Computed values

Formula & Symmetry & System & Method & Remark & Result \\
\hline
cubic indium(III) arsenide & F-43m & P substituting for In, net charge +2 e & PBEsol & - & separation between the phosphorus atom and each of its 4 nearest arsenic atoms 2.40 Å \\
c-boron monoarsenide & - & P interstitial defect, net charge -1 e & PBEsol & from a small supercell, whose images affect the defect strongly & distance between P and its 2nd closest neighboring As atom 2.58 Å; k_stretch(P–As) for the 2nd closest As atom to P 3.8 eV/Å²; separation between phosphorus and its 3rd closest neighbouring arsenic atom 2.65 Å; P–As stretching force constant for the 3rd nearest As atom 3.8 eV/Å² \\